DFT results

compound, symmetry, functional, volume [A^3/atom]
Mg2Ni6C, Fm-3m, DFT (r2SCAN), 11
ScZrN, P3m1, DFT (r2SCAN), 16
Ca3In3Al, C2/m, DFT (r2SCAN), 28
Ti5IrPt4, P4/mmm, DFT (r2SCAN), 15
ordered YIn0.75Ga0.25, Pmm2, DFT (r2SCAN), 27
SrMgZn11, C2/m, DFT (r2SCAN), 16
Fr4RhO4, C2/m, r²SCAN+rVV10, 25
ordered Mg0.9375Zn0.0625, P-6m2, DFT (r2SCAN), 22